formula & system & theory & remark & maximum deposition temperature within the ALD window, scanned from 50 to 400 °C [°C] \\
\hline
thermal ALD of Ru on Ru(0001) from Ru(tmm)(CO)3, then O3, then H2 & doses: 10 Pa for 2 s then 100 Pa for 10 s then 100 Pa for 10 s, with 5 s purges, tmm: trimethylenemethane & a mean-field microkinetic model on rev-vdW-DF2 (worse than guessing on published processes) & this model missed its lab check; the model has no sink for the precursor's carbon, so any that stays limits growth; no sign that the precursor is stable; the precursor may go on decomposing, so the real window may end far lower; the film may be impure & 375 \\
thermal atomic layer deposition of Rh on Rh(211) from Rh(CH2CHCH2)3 and H2O, with Rh(CH2CHCH2)3 dosed first & doses: 10 Pa for 2 s then 100 Pa for 10 s, with 5 s purges & a mean-field microkinetic model on RPBE//rev-vdW-DF2 (worse than guessing on published processes) & this model missed its lab check; every site acts as a step edge in the model; the precursor already loosens a ligand as it lands; the model has no sink for the precursor's carbon, so any that stays limits growth; no sign that the precursor is stable & 400 \\